Compound	Space group	Theory	Remark	Mixing energy relative to CaAl4 and CaGa4 in the I4/mmm structure [meV atom⁻¹]
ordered CaAl1.5Ga2.5	C222	DFT (LDA)	doubtful: it includes the strain energy of another functional's geometry	-60.35